Simulation summary

Crystal  Case  Functional  Remark  Result
amorphous In-Ga oxide (In:Ga = 1:2)  O atom (bonded to 1 In and 2 Ga; 3.46 Å from the defect) at an O vacancy holding one H (charge +1; as H on metal; the missing O was bonded to 1 In and 3 Ga; nearest metals Ga at 2.1 Å, Ga at 2.1 Å, In at 2.2 Å, Ga at 2.4 Å and Ga at 3.2 Å)  HSE06 on r2SCAN geometries  such values missed their lab check; a learned potential made the glass  C_Q(¹⁷O) 5.57 MHz
gas-phase ligand exchange Mo(CH2CHCH2)Cp(CO)2 + AlH3 → MoHCp(CO)2 + AlH2(CH2CHCH2)  -  ωB97X-D3(BJ)  -  S(products) − S(reactants) at 298 K and 1 bar 51.8 J/(mol K); vibrational zero-point term in Δ_rH -0.3 kJ/mol
gas-phase dissociative electron attachment e⁻ + NtBu → tBu⁻ + N  parent molecule: tert-butylnitrene  B2GP-PLYP-D3(BJ)//ωB97X-D3(BJ)  not checked against measurements  reaction threshold energy from thermochemistry at 0 K 3.11 eV
a-In–Ga–Zn–O with cation ratio In:Ga:Zn = 3:2:1  In atom (neighbours O at 2.02, 2.10, 2.10 and 2.16 Å; nearest metal In at 3.34 Å; 4.11 Å from the defect) at an O vacancy (charge +1; the missing O was bonded to 3 In and 1 Ga; nearest metals In at 1.6 Å, Ga at 2.0 Å, In at 2.5 Å, In at 2.7 Å and Zn at 3.3 Å)  LAK on r2SCAN geometries  not checked against measurements; a learned potential made the glass; it may ionize in a larger cell; the isotropic part lacks core polarization; this form is never the stable one in HSE06  isotropic ¹¹⁵In HFCC 440 MHz; ¹¹⁵In hyperfine coupling tensor principal component (smallest in magnitude) 437 MHz; A_mid(¹¹⁵In) (hyperfine principal value of intermediate magnitude) 438 MHz; strongest principal hyperfine coupling to the indium-115 nucleus 445 MHz